Computed values

formula  system  functional  remark  result
additional O atom in a-Ti42C17N41  in one cell, at the highest saddle of the easiest endless path, with nearby atoms Ti 1.88, Ti 2.00, Ti 2.01 Å away, without zero-point energy  PBEsol on rescaled r²SCAN geometries  not checked against measurements; for H in metallic glasses such barriers are mostly above the measured ones; a learned potential made the glass  activation energy of permeation (per atom, from triplet O2 gas) -0.57 eV; activation energy of diffusion 2.98 eV
additional H atom in a-W2C  in one cell, at the highest saddle of the easiest endless path, with nearby atoms W 1.76, W 1.77, W 1.81 Å away, without zero-point energy  PBEsol on rescaled r²SCAN geometries  not checked against measurements; for H in metallic glasses such barriers are mostly above the measured ones; a learned potential made the glass  activation energy of permeation (per atom, from H2 gas) 0.69 eV; activation energy of diffusion 1.07 eV
additional S atom in a-Ti42Si8N50  in one cell, at the highest saddle of the easiest endless path, with nearby atoms Ti 2.15, Ti 2.33, Ti 2.52 Å away, without zero-point energy  r²SCAN  not checked against measurements; for H in metallic glasses such barriers are mostly above the measured ones; a learned potential made the glass  activation energy of permeation (per atom, from triplet S2 gas) 0.34 eV
an extra B atom in amorphous WSi2  in one cell, at the highest saddle of the easiest endless path, with nearby atoms Si 1.96, W 2.08, W 2.13, W 2.18 Å away, without zero-point energy  r²SCAN  not checked against measurements; for H in metallic glasses such barriers are mostly above the measured ones; a learned potential made the glass  activation energy of permeation (per atom, from α-rhombohedral B) 2.17 eV
additional Cl atom in a-Ru70Ta30  in one cell, at the highest saddle of the easiest endless path, with nearby atoms Ru 2.27, Ru 2.28, Ru 2.31, Ta 2.46, Ru 2.60, Ru 2.69, Ta 2.93 Å away, without zero-point energy  r²SCAN  not checked against measurements; an unconverged hop may be higher; for H in metallic glasses such barriers are mostly above the measured ones; a learned potential made the glass  activation energy of permeation (per atom, from Cl2 gas) 2.87 eV; activation energy of diffusion 1.98 eV
additional O atom in a-VN  begun with parallel moments, mean over cells, without zero-point energy  PBEsol  not checked against measurements; leaves out a cell with no converged saddle; for H in metallic glasses such barriers are mostly above the measured ones; a learned potential made the glass  activation energy of permeation (per atom, from triplet O2 gas) -0.74 eV
an extra B atom in amorphous TiSi  in one cell, at the highest saddle of the easiest endless path, with nearby atoms Si 1.93, Si 2.01, Ti 2.27, Ti 2.38, Ti 2.42, Ti 2.58, Ti 2.85 Å away, without zero-point energy  RPBE on rescaled r²SCAN geometries  not checked against measurements; for H in metallic glasses such barriers are mostly above the measured ones; a learned potential made the glass  activation energy of permeation (per atom, from α-rhombohedral B) 1.30 eV; activation energy of diffusion 1.99 eV
additional N atom in a-Ti35Si22N43  in one cell, at the highest saddle of the easiest endless path, with nearby atoms Si 1.81, Ti 1.93, Ti 1.95, Si 1.98 Å away, without zero-point energy  PBEsol on rescaled r²SCAN geometries  not checked against measurements; exchange with the host's own atoms wasn't searched, and may be easier; for H in metallic glasses such barriers are mostly above the measured ones; a learned potential made the glass  activation energy of permeation (per atom, from N2 gas) 0.07 eV; activation energy of diffusion 1.63 eV
additional C atom in a-Ta4N  in one cell, at the highest saddle of the easiest endless path, with nearby atoms Ta 2.03, Ta 2.04, Ta 2.25, Ta 2.26, Ta 2.28 Å away, without zero-point energy  r²SCAN  not checked against measurements; for H in metallic glasses such barriers are mostly above the measured ones; a learned potential made the glass  activation energy of permeation (per atom, from diamond) 0.65 eV
additional B atom in a-Ti60Ni40  in one cell, at the highest saddle of the easiest endless path, with nearby atoms Ni 1.96, Ni 2.10, Ti 2.18, Ti 2.26, Ti 2.28, Ti 2.44, Ti 2.51 Å away, without zero-point energy  RPBE on rescaled r²SCAN geometries  not checked against measurements; a learned potential made the glass  activation energy of permeation (per atom, from α-rhombohedral B) 0.32 eV; activation energy of diffusion 1.31 eV
an extra S atom in amorphous TaN  in one cell, at the highest saddle of the easiest endless path, with nearby atoms N 1.61, Ta 2.33, Ta 2.34, Ta 2.80 Å away, without zero-point energy  PBEsol on rescaled r²SCAN geometries  not checked against measurements; the glass itself settled at a saddle, which makes this unsure; one hop may have a higher saddle; for H in metallic glasses such barriers are mostly above the measured ones; a learned potential made the glass  activation energy of permeation (per atom, from triplet S2 gas) 2.63 eV
additional S atom in a-WSi2  in one cell, at the highest saddle of the easiest endless path, with nearby atoms Si 2.11, Si 2.13, W 2.31 Å away, without zero-point energy  RPBE on rescaled r²SCAN geometries  not checked against measurements; for H in metallic glasses such barriers are mostly above the measured ones; a learned potential made the glass  activation energy of permeation (per atom, from triplet S2 gas) 2.50 eV
an extra O atom in amorphous Ni50Zr50  in one cell, at the highest saddle of the easiest endless path, with nearby atoms Ni 1.92, Zr 2.05, Zr 2.09, Zr 2.45 Å away, without zero-point energy  PBEsol on rescaled r²SCAN geometries  not checked against measurements; for H in metallic glasses such barriers are mostly above the measured ones; a learned potential made the glass  activation energy of permeation (per atom, from triplet O2 gas) -3.42 eV; activation energy of diffusion 1.56 eV
an extra He atom in amorphous Ti37Al27C36  in one cell, at the highest saddle of the easiest endless path, with nearby atoms Ti 1.80, Al 2.16, Al 2.36 Å away, without zero-point energy  PBEsol on rescaled r²SCAN geometries  not checked against measurements; for H in metallic glasses such barriers are mostly above the measured ones; a learned potential made the glass  activation energy of permeation (per atom, from He gas) 2.79 eV; activation energy of diffusion 1.29 eV
additional O atom in a-W50Si20N30  mean over cells, without zero-point energy  r²SCAN  not checked against measurements; an unconverged hop may be higher; for H in metallic glasses such barriers are mostly above the measured ones; a learned potential made the glass  activation energy of permeation (per atom, from triplet O2 gas) -0.67 eV; activation energy of diffusion 2.59 eV